Computed values

GGA-PBEsol gives randomly distributed substitutional Cu on Al sites in cubic AlRh [Pm-3m, No. 221] (Al-site fraction 24%, overall site fraction 11.8/100) a typical distance from Cu to the nearest Cu of 2.92 Å, a typical distance from Cu to the nearest Al of 2.91 Å, a typical distance from Cu to the nearest Rh of 2.55 Å, a typical distance from Al to the nearest Al of 2.95 Å, a typical distance from Al to the nearest Rh of 2.52 Å and a typical distance from Rh to the nearest Rh of 2.94 Å.

ωB97X-D3(BJ) predicts that gaseous SnH2Cl2⁺ (doublet, cation of: dichlorodihydridotin) has a zero-point energy of 0.443 eV, a lowest harmonic wavenumber of 206 cm-1 and a highest harmonic wavenumber of 2126 cm-1.